First-principles data

According to r2SCAN+rVV10, the (113) CsI5 surface (Cmcm, orthorhombic) (remark: perhaps lowered by a distortion) has a surface energy of 0.18 J/m². According to r2SCAN, the (102) Y2Mn3RuGe4 surface (P-4m2, tetragonal) has a surface energy of 1.34 J/m². At the r2SCAN level, the (10-10) LaNi2Rh3 surface (P6/mmm, hexagonal) (non-spin-polarized) shows a surface energy of 2.00 J/m². According to r2SCAN, the (102) SrPdCd4 surface (Pmma, orthorhombic) has a surface energy of 0.78 J/m². According to r2SCAN+rVV10, the (102) HgInGaS4 surface (I-4, tetragonal) has a surface energy of 0.63 J/m². According to r2SCAN, the (10-1) Al7VSi8O28 surface (P1, triclinic) (remark: may be polar) has a surface energy of 1.11 J/m². At the r2SCAN level, the (10-11) BaAuAs surface (P63/mmc, hexagonal) shows a surface energy of 0.68 J/m². At the r2SCAN level, the (103) surface of Cu2AlBSe4 (I-4) shows a surface energy of 0.52 J/m². At the r2SCAN level, the (101) Y2GaP surface (Cmcm, orthorhombic) shows a surface energy of 0.98 J/m². According to r2SCAN, the (100) Cu3In2GaSe6 surface (C2, monoclinic) has a surface energy of 0.69 J/m². According to r2SCAN+rVV10, the (021) SrV2O5 surface (Pmmn, orthorhombic) has a surface energy of 1.01 J/m². According to r2SCAN, the (010) Ba2Lu2O5 surface (Pbam, orthorhombic) has a surface energy of 0.65 J/m². According to r2SCAN, the (001) BaCu6As2 surface (P4/mmm, tetragonal) has a surface energy of 0.64 J/m². At the r2SCAN level, the (001) surface of ZrTiZn2 (P4/mmm) shows a surface energy of 2.08 J/m². According to RPBE, the (104) Co3Pd5 surface (P4/mmm, tetragonal) has a surface energy of 1.26 J/m². According to r2SCAN+rVV10, the (211) surface of PbS (Pnma) (remark: perhaps lowered by a distortion) has a surface energy of 0.38 J/m². According to r2SCAN, the (100) TiAuGa2 surface (P4/mmm, tetragonal) has a surface energy of 1.45 J/m². At the LDA level, the (11-22) ZrTi2 surface (P6/mmm, hexagonal) shows a surface energy of 2.12 J/m². At the r2SCAN+rVV10 level, the (111) OsIn3 surface (P42/mnm, tetragonal) (remark: may be polar) shows a surface energy of 1.31 J/m². According to r2SCAN+rVV10, the (001) KMgP surface (P4/nmm, tetragonal) has a surface energy of 0.26 J/m². At the r2SCAN level, the (310) columbite-type CaNb2O6 surface shows a surface energy of 1.08 J/m². At the r2SCAN level, the (102) Bi(N3)3 surface (P-1, triclinic) shows a surface energy of 0.21 J/m². At the r2SCAN+rVV10 level, the (001) ordered BeGeAs0.5P1.5 surface (C2, monoclinic) shows a surface energy of 1.25 J/m². According to r2SCAN, the (101) Ba3In2O6 surface (I4/mmm, tetragonal) has a surface energy of 0.77 J/m². At the r2SCAN+U level, the (201) surface of Ni2AlO2(BO3) (Pbam) shows a surface energy of 1.29 J/m². According to r2SCAN, the (111) surface of LaCuSb2 (P4/nmm) has a surface energy of 0.80 J/m². According to r2SCAN, the (-111) Cu8TiSn3S12 surface (P1, triclinic) (remark: may be polar) has a surface energy of 0.40 J/m². At the r2SCAN+rVV10 level, the (010) surface of SnIrSe (P21/c) shows a surface energy of 1.44 J/m². According to r2SCAN, the (023) Hf4GaN2 surface (Cmcm, orthorhombic) has a surface energy of 2.02 J/m². According to r2SCAN+rVV10, the (110) Ag2CdGeTe4 surface (I-4, tetragonal) has a surface energy of 0.50 J/m². According to r2SCAN, the (013) La2Pd3Cd surface (Pnma, orthorhombic) has a surface energy of 1.05 J/m². At the r2SCAN+rVV10 level, the (111) KAg3Te2 surface (C2/m, monoclinic) shows a surface energy of 0.39 J/m².